r2SCAN+U run on SrRuO(O2)2 [P4/mcc] finished: volume = 12 Å³/atom
r2SCAN+rVV10 run on Mg3O2(TeO3) [P63mc] finished: volume = 15 Å³/atom
r2SCAN+U run on Sc2GaTiO6 [P1] finished: volume = 11 Å³/atom
DFT (r2SCAN) run on PbHgO3 [R-3c] finished: volume = 14 Å³/atom